{"compound": "silver gold aluminum oxide AgAuAl2O4", "space_group": "P-6m2, hexagonal", "system": "evaluated at temperature T = 600 K", "method": "r2SCAN", "lattice thermal conductivity within one 100 nm grain (a) [W/(m K)]": 16, "lattice thermal conductivity within one 100 nm grain (b) [W/(m K)]": 16, "lattice thermal conductivity within one 100 nm grain (c) [W/(m K)]": 6.2}
{"compound": "copper zirconium titanium oxide CuZrTiO5", "space_group": "P212121, orthorhombic", "system": "evaluated at temperature T = 600 K", "method": "r2SCAN", "lattice thermal conductivity within one 100 nm grain (a) [W/(m K)]": 2.4, "lattice thermal conductivity within one 100 nm grain (b) [W/(m K)]": 2.2, "lattice thermal conductivity within one 100 nm grain (c) [W/(m K)]": 1.8}
{"compound": "RbLiS", "space_group": "P4/nmm", "system": "at 300 K", "method": "r2SCAN", "lattice thermal conductivity within one 100 nm grain (a) [W/(m K)]": 2.0, "lattice thermal conductivity within one 100 nm grain (b) [W/(m K)]": 2.0, "lattice thermal conductivity within one 100 nm grain (c) [W/(m K)]": 1.1}
{"compound": "strontium calcium sulfide Sr5CaS6", "space_group": "C2/m, monoclinic", "system": "evaluated at temperature T = 600 K", "method": "r2SCAN+rVV10", "lattice thermal conductivity within one 100 nm grain (a) [W/(m K)]": 2.5, "lattice thermal conductivity within one 100 nm grain (b) [W/(m K)]": 2.4, "lattice thermal conductivity within one 100 nm grain (c) [W/(m K)]": 2.5}
{"compound": "ScIn3S6", "space_group": "R3", "system": "at 600 K", "method": "r2SCAN", "lattice thermal conductivity within one 100 nm grain (a) [W/(m K)]": 1.1, "lattice thermal conductivity within one 100 nm grain (b) [W/(m K)]": 1.1, "lattice thermal conductivity within one 100 nm grain (c) [W/(m K)]": 1.2}
{"compound": "Ti3Ni4Bi2Sb2", "space_group": "I-42m", "system": "at 600 K", "method": "r2SCAN", "lattice thermal conductivity within one 100 nm grain (a) [W/(m K)]": 2.5, "lattice thermal conductivity within one 100 nm grain (b) [W/(m K)]": 2.5, "lattice thermal conductivity within one 100 nm grain (c) [W/(m K)]": 2.2}
{"compound": "Ca6NP3", "space_group": "R-3, rhombohedral", "system": "evaluated at temperature T = 600 K", "method": "r2SCAN+rVV10", "lattice thermal conductivity within one 100 nm grain (a) [W/(m K)]": 1.7, "lattice thermal conductivity within one 100 nm grain (b) [W/(m K)]": 1.7, "lattice thermal conductivity within one 100 nm grain (c) [W/(m K)]": 1.6}
{"compound": "silver gallium aluminum sulfide Ag2GaAlS4", "space_group": "I-4, tetragonal", "system": "evaluated at temperature T = 300 K", "method": "r2SCAN", "lattice thermal conductivity within one 100 nm grain (a) [W/(m K)]": 0.78, "lattice thermal conductivity within one 100 nm grain (b) [W/(m K)]": 0.78, "lattice thermal conductivity within one 100 nm grain (c) [W/(m K)]": 0.65}